Relaxed structures from a DFT study of Sn on Al's site in Al8SbAs7 (F-43m)

They can include metastable forms and reference structures, such as a clean host or a free molecule. Learned potentials proposed many of the starting structures, and made any amorphous part.

A periodic cell (Al31As28Sb4Sn, charge -1), relaxed in HSE06:
64
Lattice="0 11.485 0 -11.485 0 0 0 0 11.485" pbc="T T T"
Sb -11.478 0.006 0.002
As -5.742 0.048 0.017
As -2.86 2.834 0.047
As -11.436 5.742 0.017
As -8.65 8.624 0.047
Al -7.196 4.288 1.442
Al -1.408 4.309 1.42
Al -7.174 10.076 1.42
Al -4.304 1.394 1.468
Al -9.971 1.513 1.467
Al -10.09 7.18 1.468
Al -4.231 7.253 1.464
Al -1.489 9.995 1.5
As -5.737 2.857 2.813
As -8.627 5.746 2.813
As -2.847 5.753 2.838
As -5.731 8.636 2.838
As -8.621 0.005 2.862
As -11.479 2.863 2.862
As -0.038 8.608 2.909
As -2.876 11.445 2.909
Al -7.238 1.512 4.223
Al -9.972 4.246 4.223
Al -4.297 4.276 4.201
Al -7.208 7.187 4.201
Al -1.427 1.413 4.301
Al -1.563 7.249 4.314
Al -4.235 9.921 4.314
Al -10.071 10.057 4.3
As -5.884 5.6 5.438
Sb -5.721 0.036 5.706
As -8.643 2.84 5.74
As -2.847 2.898 5.704
Sb -11.448 5.763 5.706
As -8.586 8.637 5.705
As -0.037 11.446 5.743
As -3.006 8.478 5.884
Al -7.169 4.315 7.104
Al -10.086 1.398 7.162
Al -4.228 1.518 7.211
Al -1.38 4.205 7.201
Al -9.966 7.256 7.211
Al -1.493 9.991 7.16
Al -7.279 10.104 7.201
Sn -4.696 6.788 7.573
As -2.847 0.028 8.597
As -8.634 0.056 8.61
As -11.427 2.85 8.61
As -5.706 2.922 8.579
As -8.561 5.777 8.579
As -11.456 8.637 8.597
As -2.557 5.597 8.753
As -5.887 8.927 8.753
Al -7.139 1.464 10.016
Al -1.472 1.51 9.992
Al -4.166 4.241 9.997
Al -10.02 4.345 10.016
Al -7.243 7.318 9.997
Al -9.974 10.012 9.992
Al -1.326 7.191 10.086
Al -4.293 10.158 10.086
As -8.587 2.897 11.447
Sb -5.701 5.783 11.411
As -2.848 8.636 11.445

A periodic cell (Al31As28Sb4Sn, net moment 1 μB), relaxed in HSE06:
64
Lattice="0 11.485 0 -11.485 0 0 0 0 11.485" pbc="T T T"
As -5.744 0.023 0.008
As -2.868 2.849 0.028
As -11.461 5.739 0.008
As -8.635 8.616 0.028
Al -4.316 1.418 1.443
Al -1.422 4.307 1.422
Al -10.067 7.168 1.442
Al -7.177 10.062 1.422
Al -9.981 1.503 1.486
Al -7.227 4.257 1.48
Al -4.239 7.246 1.479
Al -1.492 9.992 1.496
As -5.738 2.858 2.844
As -8.626 5.746 2.844
As -2.865 5.738 2.849
As -5.746 8.62 2.85
As -2.867 0.006 2.868
As -0.003 2.87 2.864
As -11.478 8.617 2.868
As -8.614 11.481 2.864
Al -7.241 1.501 4.234
Al -9.983 4.243 4.234
Al -4.303 4.277 4.247
Al -7.206 7.181 4.248
Al -1.487 7.227 4.229
Al -4.257 9.997 4.229
Al -1.427 1.427 4.302
Al -10.057 10.057 4.303
As -5.853 5.631 5.571
Sb -5.736 0.015 5.73
As 0 -0.001 5.735
As -8.633 2.851 5.743
As -2.861 2.881 5.718
Sb -11.469 5.748 5.73
As -8.603 8.623 5.718
As -2.827 8.656 5.705
Al -10.065 1.419 7.174
Al -4.237 1.508 7.226
Al -1.433 4.206 7.221
Al -7.196 4.288 7.154
Al -9.976 7.247 7.226
Al -7.279 10.051 7.221
Al -1.419 10.065 7.182
Sn -4.383 7.102 7.254
As -8.629 0.032 8.615
As -2.863 0.01 8.606
As -11.452 2.855 8.614
As -5.738 2.885 8.598
As -8.599 5.746 8.599
As -11.474 8.621 8.606
As -2.695 5.633 8.725
As -5.851 8.79 8.725
Al -7.166 1.441 10.041
Al -1.489 1.503 9.99
Al -4.228 4.218 10.009
Al -10.043 4.318 10.041
Al -7.266 7.256 10.009
Al -9.982 9.995 9.99
Al -1.372 7.185 10.084
Al -4.299 10.112 10.084
Sb -11.481 0.003 11.484
As -8.603 2.881 11.465
Sb -5.729 5.755 11.459
As -2.86 8.624 11.463

A periodic cell (Al31As28Sb4Sn, charge +1), relaxed in DD-RSH-CAM:
64
Lattice="0 11.485 0 -11.485 0 0 0 0 11.485" pbc="T T T"
As -5.745 0.008 0.003
As -2.864 2.868 0.006
As -11.474 5.739 0.004
Sb -5.741 5.742 0.005
As -8.615 8.62 0.006
Al -4.311 1.435 1.426
Al -1.427 4.309 1.427
Al -10.048 7.174 1.426
Al -7.175 10.057 1.428
Al -9.987 1.498 1.495
Al -7.241 4.242 1.494
Al -4.243 7.24 1.489
Al -1.489 9.995 1.487
As -2.858 0.022 2.852
As -5.737 2.865 2.861
As -0.003 2.877 2.865
As -8.619 5.746 2.86
As -2.87 5.736 2.86
As -11.463 8.626 2.852
As -5.747 8.614 2.859
As -8.608 11.481 2.866
Al -7.237 1.493 4.243
Al -9.991 4.247 4.243
Al -1.457 7.216 4.201
Al -4.267 10.028 4.201
Al -1.425 1.436 4.302
Al -4.29 4.281 4.277
Al -7.204 7.195 4.276
Al -10.047 10.058 4.302
As -11.467 0.015 5.728
Sb -5.737 0.004 5.74
As -8.615 2.869 5.739
As -2.869 2.866 5.729
Sb -11.481 5.747 5.74
As -5.814 5.671 5.672
As -8.617 8.615 5.729
As -2.779 8.705 5.656
Al -10.048 1.435 7.172
Al -4.244 1.497 7.234
Al -1.466 4.215 7.213
Al -7.204 4.279 7.199
Al -9.988 7.24 7.234
Sn -4.296 7.187 7.16
Al -7.267 10.018 7.213
Al -1.388 10.095 7.192
As -8.619 0.013 8.613
As -2.867 -0.001 8.608
As -11.47 2.864 8.613
As -5.752 2.861 8.61
As -8.624 5.732 8.61
As 0 8.617 8.609
As -2.801 5.679 8.685
As -5.805 8.681 8.685
Al -1.492 1.496 9.988
Al -4.277 4.214 10.015
Al -7.271 7.206 10.015
Al -9.987 9.992 9.988
Al -7.181 1.428 10.056
Al -10.057 4.303 10.055
Al -1.396 7.197 10.083
Al -4.287 10.087 10.082
Sb -11.48 0.005 11.479
As -8.612 2.872 11.475
As -2.867 8.617 11.476

A periodic cell (Al31As28Sb4Sn, charge -1), relaxed in DD-RSH-CAM:
64
Lattice="0 11.485 0 -11.485 0 0 0 0 11.485" pbc="T T T"
Sb -11.478 0.006 0.002
As -5.741 0.047 0.015
As -2.861 2.834 0.047
As -11.437 5.743 0.015
As -8.65 8.623 0.047
Al -7.196 4.288 1.443
Al -1.408 4.309 1.42
Al -7.175 10.076 1.42
Al -4.305 1.393 1.469
Al -9.97 1.514 1.467
Al -10.091 7.178 1.469
Al -4.231 7.253 1.464
Al -1.489 9.995 1.501
As -5.737 2.858 2.815
As -8.626 5.747 2.815
As -2.846 5.754 2.838
As -5.73 8.637 2.838
As -8.62 0.005 2.861
As -11.479 2.864 2.861
As -0.039 8.608 2.91
As -2.876 11.445 2.91
Al -7.239 1.513 4.223
Al -9.971 4.245 4.223
Al -4.295 4.277 4.201
Al -7.207 7.189 4.201
Al -1.426 1.413 4.3
Al -1.564 7.25 4.315
Al -4.234 9.919 4.315
Al -10.071 10.057 4.3
As -5.882 5.602 5.441
Sb -5.72 0.037 5.705
As -8.643 2.841 5.742
As -2.847 2.898 5.704
Sb -11.447 5.764 5.705
As -8.586 8.637 5.704
As -0.038 11.446 5.743
As -3.009 8.475 5.888
Al -7.169 4.315 7.108
Al -10.087 1.397 7.163
Al -4.228 1.518 7.212
Al -1.381 4.206 7.198
Al -9.966 7.256 7.212
Al -1.493 9.991 7.16
Al -7.277 10.103 7.198
Sn -4.698 6.786 7.574
As -2.846 0.028 8.596
As -8.632 0.055 8.609
As -11.429 2.852 8.61
As -5.707 2.922 8.578
As -8.562 5.777 8.578
As -11.456 8.638 8.596
As -2.561 5.6 8.752
As -5.884 8.923 8.752
Al -7.139 1.463 10.016
Al -1.473 1.51 9.992
Al -4.168 4.24 9.997
Al -10.021 4.345 10.016
Al -7.244 7.315 9.997
Al -9.973 10.011 9.992
Al -1.326 7.193 10.085
Al -4.291 10.158 10.085
As -8.586 2.898 11.446
Sb -5.701 5.783 11.411
As -2.848 8.636 11.445

A periodic cell (Al31As28Sb4Sn, net moment 1 μB), relaxed in DD-RSH-CAM:
64
Lattice="0 11.485 0 -11.485 0 0 0 0 11.485" pbc="T T T"
As -5.743 0.022 0.007
As -2.869 2.85 0.027
As -11.463 5.74 0.007
As -8.634 8.615 0.027
Al -4.317 1.417 1.443
Al -1.422 4.307 1.422
Al -10.068 7.167 1.443
Al -7.177 10.062 1.422
Al -9.98 1.504 1.486
Al -7.227 4.258 1.481
Al -4.239 7.246 1.48
Al -1.492 9.992 1.497
As -5.737 2.859 2.845
As -8.625 5.747 2.845
As -2.864 5.738 2.849
As -5.746 8.62 2.849
As -2.867 0.005 2.869
As -0.003 2.87 2.864
As -11.478 8.617 2.869
As -8.614 11.481 2.864
Al -7.241 1.501 4.234
Al -9.983 4.243 4.234
Al -4.301 4.278 4.247
Al -7.205 7.182 4.247
Al -1.488 7.226 4.23
Al -4.258 9.996 4.23
Al -1.427 1.426 4.302
Al -10.058 10.058 4.302
As -5.851 5.633 5.571
Sb -5.735 0.016 5.729
As -8.632 2.852 5.745
As -2.861 2.881 5.718
Sb -11.468 5.749 5.729
As -8.603 8.623 5.718
As -2.831 8.653 5.709
As -0.001 11.483 5.735
Al -10.066 1.418 7.175
Al -4.237 1.508 7.226
Al -1.434 4.208 7.219
Al -7.195 4.289 7.156
Al -9.976 7.247 7.226
Al -7.276 10.05 7.219
Al -1.42 10.065 7.184
Sn -4.387 7.098 7.257
As -8.628 0.03 8.614
As -2.863 0.01 8.606
As -11.454 2.856 8.614
As -5.738 2.884 8.598
As -8.6 5.746 8.599
As -11.474 8.621 8.605
As -2.697 5.637 8.723
As -5.848 8.788 8.723
Al -7.165 1.439 10.041
Al -1.489 1.503 9.99
Al -4.23 4.219 10.008
Al -10.045 4.319 10.041
Al -7.265 7.254 10.008
Al -9.981 9.995 9.99
Al -1.372 7.187 10.082
Al -4.297 10.112 10.083
Sb -11.481 0.003 11.484
As -8.602 2.882 11.464
Sb -5.729 5.755 11.459
As -2.86 8.624 11.463
